Computed values

| Crystal | Space group | System | Method | Remark | Formation energy [eV per atom] |
|---|---|---|---|---|---|
| rhombohedral TiMoC2 | R-3m, No. 166 | - | BEEF-vdW | doubtful: it includes the strain energy of another functional's geometry | -0.5 |
| tetragonal tetratantalum hafnium pentacarbide | I4/mmm, No. 139 | - | PBEsol | - | -0.7 |
| Ba5Nb4O15 | P-3m1 | - | HSE06 | - | -3.0 |
| orthorhombic YTeBr | Pmmn, No. 59 | nanosheet, thickness 1 layer | MACE-MPA-0+D3(BJ) (machine-learned potential) | - | -1.7 |
| rhombohedral Y8As3Te4S | R-3m, No. 166 | - | TM | doubtful: it includes the strain energy of another functional's geometry | -1.7 |
| monoclinic Hf2VSnSe8 | P2/m, No. 10 | - | GAM | not the ground state; doubtful: it includes the strain energy of another functional's geometry | -0.5 |
| tetragonal SrTe3 | P-421m, No. 113 | - | PBEsol+D3(BJ) | - | -0.9 |
| orthorhombic Ti2Co3NiAl10 | Amm2, No. 38 | - | r2SCAN | - | -0.5 |
| hexagonal Sr3CoC3N3 | P63/m, No. 176 | - | LDA | doubtful: it includes the strain energy of another functional's geometry | -0.8 |
| tetragonal BaAg3Sn | I4mm, No. 107 | - | PBEsol | - | -0.3 |
| tetragonal Nb3Al2 | P4/mbm, No. 127 | - | PBEsol | - | -0.3 |
| cubic Zr3Al2O | P4132, No. 213 | - | HSE06 | - | -1.3 |
| orthorhombic lutetium scandate | Pnma, No. 62 | - | r2SCAN+rVV10 | - | -3.9 |
| Ti5Ni3 | P4/mmm | - | r2SCAN | - | -0.3 |
| rhombohedral ordered In0.5Al0.5P0.5Sb0.5 | R3m, No. 160 | - | OFR2 | doubtful: it includes the strain energy of another functional's geometry | -0.2 |
| monoclinic ordered AgAl0.25Ga0.75Te2 | Cm, No. 8 | - | HSE06 | doubtful: it includes the strain energy of another functional's geometry | -0.4 |